Simulation summary

At the LDA level, AlInLa [Pnma, No. 62] shows a density of states within about 0.4 eV of the Fermi energy of 0.701 states/eV per atom.

At the PBEsol level, substitutional Sn on the Ga site (Sn_Ga) in AlFe5Ga2 [I4/mmm, No. 139] (12.5% Sn) (remark: doubtful: the cells may be in different spin or electronic states, so their differences needn't come from the stated change) shows a density of states within about 0.4 eV of the Fermi energy of 0.993 states/eV per atom, a spin polarization near EF of 12.82 %, a total spin magnetic moment of the cell of 9.736 Bohr magnetons and a maximum spin magnetic moment on a single atom of 2.121 Bohr magnetons.

At the r²SCAN+SOC level, Hf substituting for Nb (site 1 of 2) in NbIr [Pmma] (1 in 12) shows an energy of substitution of -0.43 eV.

At the LDA level, a neutral Ti-on-Al antisite defect (Ti_Al) in Al3Ti [P6_3/mmc, No. 194] (48-atom cell, Ti-rich) (remark: doubtful: it includes the strain energy of another functional's geometry) shows an E_f of -0.63 eV.

According to r2SCAN, a Cu4Pt5(100) slab [I4/mmm, No. 139] (16.1 Å film) has a work function Φ of 4.88 eV.

At the MS0 level, AlAs4Ga2In [I-42m, No. 121] shows a calculated maximum gap around the Fermi energy of 0.931 eV and a calculated energy separation between the highest filled and lowest empty states of 0.931 eV.

According to LDA, an Ag5Se4Sr(100) slab [Immm, No. 71] (8.4 Å film) has a calculated lowest direct bandgap of 0.499 eV.

According to HSE12s, an Ag2BiSbSe4(110) slab [Imma, No. 74] (14.3 Å film) has a calculated lowest direct bandgap of 1.226 eV.

According to SevenNet-0 (machine-learned potential), substitutional Cd on the Ca site (Cd_Ca) (4-fold site) in Ca3F2Sn [Cmcm, No. 63] (1 in 12) has an energy of substitution of 1.83 eV.

At the vdW-DF2 level, Pd4Pt4Zn [I4/mmm, No. 139] (remark: doubtful: it includes the strain energy of another functional's geometry) shows an enthalpy of formation of -0.01 eV per atom.

At the r2SCAN level, substitutional vanadium on the Zr site (8-fold site) in Ga3Zr5 [P6_3/mcm, No. 193] (1 in 20) shows a unit cell dimension a of 8.081 Å, a lattice constant c of 5.659 Å, a mean dopant–neighbour distance over the 8 closest atoms of 2.758 Å and an atomic volume change ΔΩ/Ω0 of -1.946 %.

According to BEEF-vdW, a neutral native Au interstitial (Au_i) in Au2BiIn [Pm, No. 6] (24-atom cell, from the pure elements) (remark: doubtful: it includes the strain energy of another functional's geometry) has an E_f of 1.43 eV.

According to LDA, a neutral S-site vacancy (V_S) in Co2FeS4 [I4_1/amd, No. 141] (28-atom cell) has a density of states within about 0.4 eV of the Fermi energy of 0.861 states/eV per atom, a spin polarization near EF of -22.33 %, a total spin magnetic moment of the cell of 9.101 Bohr magnetons and a maximum spin magnetic moment on a single atom of 2.974 Bohr magnetons.

According to PET-OMAD-S (machine-learned potential), WIr2Ga [P4/mmm] has a VRH shear modulus G of 130.7 GPa, a modulus of elasticity (Hill average) of 336.9 GPa, an elastic modulus C11 of 502.5 GPa, an elastic modulus C12 of 137.9 GPa, an elastic modulus C13 of 187.8 GPa and an elastic modulus C33 of 374.2 GPa.

At the r²SCAN+D3(BJ)-ATM level, a neutral Ag-site vacancy (v_Ag) (site 2 of 2) in Ag3Pd12V [P4/mmm, No. 123] (32-atom cell, from the pure elements) shows an E_f of 1.56 eV.

At the PBEsol level, a (001) film of ZrIr4Sn6 (about 10 Å thick (on the ordered crystal's own axes), with Pb for the outermost Sn) shows a density of states within about 0.2 eV of the Fermi energy of 0.498 states/eV per atom.